Crystal  Symmetry  System  Method  Result
PdFe4V  #216  lattice fixed to that of NbFe4Pd  MACE-MPA-0 (machine-learned potential)  lowest ω_opt(Γ) (< 0 if imaginary) 136.7 cm-1
Cs2CaCd2S4  C2/m  -2.4% uniaxial strain along [100]  DFT-PBEsol  lowest ω_opt(Γ) (< 0 if imaginary) 41.96 cm-1; direction-averaged optical dielectric constant 4.885; long-wavelength refractive index n∞ averaged over polarisation directions 2.210
AuPtBa2  #38  -  HSE12s  lowest ω_opt(Γ) (< 0 if imaginary) 48.30 cm-1
Pd4S  #114  -  DFT-r2SCAN  lowest ω_opt(Γ) (< 0 if imaginary) 56.26 cm-1
Cu5Rh  #65  strained +5.4% in shear between [100] and [001]  DFT-r2SCAN  lowest ω_opt(Γ) (< 0 if imaginary) 141.9 cm-1
HgO2  #205  at a pressure of 15 GPa  BEEF-vdW  lowest ω_opt(Γ) (< 0 if imaginary) 18.44 cm-1
AuRb4I3  #65  at a pressure of 6 GPa  DFT-r2SCAN  lowest ω_opt(Γ) (< 0 if imaginary) -29.43 cm-1; direction-averaged optical dielectric constant 3.450; long-wavelength refractive index n∞ averaged over polarisation directions 1.857
Al2CuSbSe2  #119  -  DFT-PBEsol  lowest ω_opt(Γ) (< 0 if imaginary) 51.34 cm-1; average lattice thermal conductivity at 300 K 7.539 W/(m·K); in-plane (⊥ c) lattice thermal conductivity at 300 K 8.788 W/(m·K); lattice thermal conductivity (κxx + κyy + κzz)/3 at 300 K with one isotope per element 7.646 W/(m·K)